Simulation summary

DFT-r2SCAN predicts that monoclinic HgAg4Ge2S7 (Cc, no. 9) has a u_rms(Ag) along a at 298 K of 0.192 Å, an rms displacement of Ag along the b axis at 298 K of 0.219 Å, a √⟨u_c²⟩ of Ag at 298 K of 0.190 Å, a u_rms(Hg) along a at 298 K of 0.164 Å, an rms displacement of Hg along the b axis at 298 K of 0.197 Å and a √⟨u_c²⟩ of Hg at 298 K of 0.231 Å. DFT-r2SCAN gives monoclinic MgGeN2 (magnesium germanium nitride) (Cm, no. 8) a u_rms(N) along a at 298 K of 0.067 Å, an rms displacement of N along the b axis at 298 K of 0.067 Å and a √⟨u_c²⟩ of N at 298 K of 0.065 Å. DFT-r2SCAN predicts that orthorhombic Gd2W3O12 (gadolinium tungstate) (Pbcn, no. 60) has a u_rms(Gd) along a at 298 K of 0.114 Å, an rms displacement of Gd along the b axis at 298 K of 0.106 Å, a √⟨u_c²⟩ of Gd at 298 K of 0.107 Å, a u_rms(W) along a at 298 K of 0.122 Å, an rms displacement of W along the b axis at 298 K of 0.121 Å and a √⟨u_c²⟩ of W at 298 K of 0.118 Å. r2SCAN+rVV10 predicts that monoclinic SiOF2 (P21, no. 4) has a u_rms(Si) along a at 298 K of 0.146 Å, an rms displacement of Si along the b axis at 298 K of 0.133 Å, a √⟨u_c²⟩ of Si at 298 K of 0.139 Å, a u_rms(O) along a at 298 K of 0.181 Å, an rms displacement of O along the b axis at 298 K of 0.157 Å and a √⟨u_c²⟩ of O at 298 K of 0.171 Å. DFT-r2SCAN predicts that monoclinic strontium zinc tungstate has a √⟨u_c²⟩ of W at 298 K of 0.059 Å. DFT-r2SCAN predicts that β-gallium sesquiselenide (Cc, no. 9) has a u_rms(Ga) along a at 298 K of 0.106 Å, an rms displacement of Ga along the b axis at 298 K of 0.107 Å, a √⟨u_c²⟩ of Ga at 298 K of 0.102 Å, a u_rms(Se) along a at 298 K of 0.105 Å, an rms displacement of Se along the b axis at 298 K of 0.107 Å and a √⟨u_c²⟩ of Se at 298 K of 0.111 Å. DFT-r2SCAN predicts that orthorhombic CuSi2P3 (Imm2, no. 44) has a u_rms(Cu) along a at 298 K of 0.094 Å, an rms displacement of Cu along the b axis at 298 K of 0.087 Å, a √⟨u_c²⟩ of Cu at 298 K of 0.089 Å, a u_rms(Si) along a at 298 K of 0.077 Å, an rms displacement of Si along the b axis at 298 K of 0.074 Å and a √⟨u_c²⟩ of Si at 298 K of 0.076 Å. r2SCAN+U predicts that triclinic MoSc2CaO6 (P1, no. 1) has a u_rms(Ca) along a at 298 K of 0.076 Å, an rms displacement of Ca along the b axis at 298 K of 0.075 Å, a √⟨u_c²⟩ of Ca at 298 K of 0.082 Å, a u_rms(Sc) along a at 298 K of 0.065 Å, an rms displacement of Sc along the b axis at 298 K of 0.066 Å and a √⟨u_c²⟩ of Sc at 298 K of 0.066 Å. DFT-r2SCAN predicts that monoclinic Cs3VO8C (Cm, no. 8) has a u_rms(Cs) along a at 298 K of 0.174 Å, an rms displacement of Cs along the b axis at 298 K of 0.155 Å, a √⟨u_c²⟩ of Cs at 298 K of 0.151 Å, a u_rms(V) along a at 298 K of 0.130 Å, an rms displacement of V along the b axis at 298 K of 0.135 Å and a √⟨u_c²⟩ of V at 298 K of 0.119 Å. DFT-r2SCAN gives La(CO3)(OH) (P212121) a u_rms(C) along a at 298 K of 0.074 Å, an rms displacement of C along the b axis at 298 K of 0.090 Å, a √⟨u_c²⟩ of C at 298 K of 0.092 Å, a u_rms(O) along a at 298 K of 0.105 Å, an rms displacement of O along the b axis at 298 K of 0.114 Å and a √⟨u_c²⟩ of O at 298 K of 0.107 Å. DFT-r2SCAN predicts that monoclinic In(NO3)3 (indium trinitrate) (Cc, no. 9) has a u_rms(O) along a at 298 K of 0.183 Å, an rms displacement of O along the b axis at 298 K of 0.177 Å and a √⟨u_c²⟩ of O at 298 K of 0.175 Å. r2SCAN+rVV10 gives monoclinic SnHgAg2SeS3 (Cm, no. 8) a u_rms(S) along a at 298 K of 0.168 Å, an rms displacement of S along the b axis at 298 K of 0.156 Å and a √⟨u_c²⟩ of S at 298 K of 0.152 Å. DFT-r2SCAN gives tetragonal ZnCd4O5 (I4, no. 79) a √⟨u_c²⟩ of Cd at 298 K of 0.079 Å, a root-mean-square displacement of cadmium perpendicular to the c axis at 298 K of 0.077 Å, a √⟨u_c²⟩ of Zn at 298 K of 0.117 Å, a root-mean-square displacement of zinc perpendicular to the c axis at 298 K of 0.082 Å, a √⟨u_c²⟩ of O at 298 K of 0.102 Å and a root-mean-square displacement of oxygen perpendicular to the c axis at 298 K of 0.091 Å. r2SCAN+rVV10 gives MgSb2F12 (C2) a u_rms(F) along a at 298 K of 0.120 Å, an rms displacement of F along the b axis at 298 K of 0.122 Å and a √⟨u_c²⟩ of F at 298 K of 0.122 Å. DFT-r2SCAN gives MgBeS2 (Cm) a u_rms(Mg) along a at 298 K of 0.104 Å, an rms displacement of Mg along the b axis at 298 K of 0.101 Å, a √⟨u_c²⟩ of Mg at 298 K of 0.096 Å, a u_rms(Be) along a at 298 K of 0.095 Å, an rms displacement of Be along the b axis at 298 K of 0.101 Å and a √⟨u_c²⟩ of Be at 298 K of 0.096 Å. r2SCAN+rVV10 gives triclinic InPSe3S (P1, no. 1) a u_rms(In) along a at 298 K of 0.115 Å, an rms displacement of In along the b axis at 298 K of 0.117 Å, a √⟨u_c²⟩ of In at 298 K of 0.121 Å, a u_rms(P) along a at 298 K of 0.106 Å, an rms displacement of P along the b axis at 298 K of 0.108 Å and a √⟨u_c²⟩ of P at 298 K of 0.104 Å. DFT-r2SCAN gives SrZn2WN4 (I-42m) a √⟨u_c²⟩ of Sr at 298 K of 0.115 Å, a root-mean-square displacement of strontium perpendicular to the c axis at 298 K of 0.077 Å, a √⟨u_c²⟩ of Zn at 298 K of 0.093 Å, a root-mean-square displacement of zinc perpendicular to the c axis at 298 K of 0.082 Å, a √⟨u_c²⟩ of W at 298 K of 0.072 Å and a root-mean-square displacement of tungsten perpendicular to the c axis at 298 K of 0.057 Å. DFT-r2SCAN gives rhombohedral SnTiMg2O6 (R3, no. 146) a √⟨u_c²⟩ of O at 298 K of 0.072 Å and a root-mean-square displacement of oxygen perpendicular to the c axis at 298 K of 0.068 Å. DFT-r2SCAN gives KH4C2PO6 (P21) a u_rms(C) along a at 298 K of 0.141 Å, an rms displacement of C along the b axis at 298 K of 0.140 Å, a √⟨u_c²⟩ of C at 298 K of 0.123 Å, a u_rms(P) along a at 298 K of 0.129 Å, an rms displacement of P along the b axis at 298 K of 0.101 Å and a √⟨u_c²⟩ of P at 298 K of 0.122 Å. r2SCAN+U predicts that NiFeO3 (R3) has a √⟨u_c²⟩ of Ni at 298 K of 0.065 Å, a root-mean-square displacement of nickel perpendicular to the c axis at 298 K of 0.063 Å, a √⟨u_c²⟩ of Fe at 298 K of 0.062 Å, a root-mean-square displacement of iron perpendicular to the c axis at 298 K of 0.058 Å, a √⟨u_c²⟩ of O at 298 K of 0.072 Å and a root-mean-square displacement of oxygen perpendicular to the c axis at 298 K of 0.069 Å. r2SCAN+rVV10 gives AgCuIn2Te2Se2 (C2) a u_rms(In) along a at 298 K of 0.129 Å, an rms displacement of In along the b axis at 298 K of 0.125 Å, a √⟨u_c²⟩ of In at 298 K of 0.129 Å, a u_rms(Te) along a at 298 K of 0.126 Å, an rms displacement of Te along the b axis at 298 K of 0.125 Å and a √⟨u_c²⟩ of Te at 298 K of 0.127 Å. DFT-r2SCAN gives rhombohedral ReCsF6 (R-3, no. 148) a √⟨u_c²⟩ of Cs at 298 K of 0.187 Å, a root-mean-square displacement of cesium perpendicular to the c axis at 298 K of 0.174 Å, a √⟨u_c²⟩ of Re at 298 K of 0.174 Å, a root-mean-square displacement of rhenium perpendicular to the c axis at 298 K of 0.145 Å, a √⟨u_c²⟩ of F at 298 K of 0.235 Å and a root-mean-square displacement of fluorine perpendicular to the c axis at 298 K of 0.202 Å.